First-principles data

crystal & space group & system & functional & result \\
\hline
Sc$_3$Ni & #63 & under biaxial strain of -4.5% in the (001) plane, other dimensions fixed & PBEsol & density of states within about 0.2 eV of the Fermi energy 1.364 states/eV per atom; E$_{strain}$ 45.55 meV atom⁻¹; mean in-plane stress (negative in compression) -8.757 GPa \\
B2 rhodium aluminide & - & - & LDA & density of states within about 0.2 eV of the Fermi energy 0.308 states/eV per atom; ⟨v$_F$⟩ 5.265 10⁵ m/s \\
Pt$_2$Ni$_3$Si$_4$ & #156 & - & r²SCAN & density of states within about 0.2 eV of the Fermi energy 0.451 states/eV per atom \\
TiMnTe4 & C2/m & - & r2SCAN+SOC & density of states within about 0.2 eV of the Fermi energy 0.396 states/eV per atom; largest single-site spin moment (m$_{max}$) 3.707 μ_B; maximum absolute site-resolved orbital moment m$_{orb}$ 0.058 μ_B \\
Nb$_5$WCo$_4$ & #123 & under uniaxial strain of -0.75% in the [001] direction & PBEsol & density of states within about 0.2 eV of the Fermi energy 1.089 states/eV per atom; E$_{strain}$ 0.579 meV atom⁻¹; uniaxial stress (+ tensile, − compressive) -1.861 GPa \\
TiHfTaSe$_6$ & #156 & - & LDA & density of states within about 0.2 eV of the Fermi energy 0.397 states/eV per atom \\
ZrTa$_3$Pt$_2$Ge$_4$ & #8 & under uniaxial strain of +0.5% in the [001] direction & PBEsol & density of states within about 0.2 eV of the Fermi energy 0.377 states/eV per atom; E$_{strain}$ 0.072 meV atom⁻¹; uniaxial stress (+ tensile, − compressive) 0.423 GPa \\
BaPd2Sb2 & I4/mmm & - & HSE06 & density of states within about 0.2 eV of the Fermi energy 0.333 states/eV per atom \\